First-principles data

DFT (r2SCAN) predicts that SrTiGeO5 (space group C2/c) has a density of states effective mass for electrons of 1.4 mₑ, an electron effective density of states (Nc) at 300 K of 4.3e+19 per cm³, a ΔE to next CB of 0.22 eV, an effective mass (holes) of 3.2 mₑ, a hole DOS effective mass of 8.0 mₑ and an effective density of states in the valence band at 300 K of 5.7e+20 per cm³. r2SCAN+U predicts that SrCo2(PO4)2 (space group P-1) has a compression modulus of 64 GPa. DFT (r2SCAN) gives CrMnCoSi (space group F-43m) a ⟨q_Bader⟩(Cr) of 0.67 e, a ⟨q_Bader⟩(Mn) of -0.10 e, a ⟨q_Bader⟩(Co) of -0.38 e and a ⟨q_Bader⟩(Si) of -0.19 e. DFT (r2SCAN) predicts that C14 VBe₂ (space group P6₃/mmc) has a reflectance (λ = 450 nm) of 56 %, a reflectance (λ = 550 nm) of 58 %, a reflectance (λ = 633 nm) of 59 % and a reflectance (λ = 650 nm) of 60 %.